According to the RPA on formation and cohesion (on PBEsol's orbitals), cubic Na$_2$PtIn (F$\bar{4}$3m, cubic) (remark: from fcc In) has a formation energy by the RPA of -0.23 eV per atom. According to the RPA on formation and cohesion (on PBEsol's orbitals), LiNbN2 (Pmma) has a formation energy by the RPA of -0.91 eV per atom.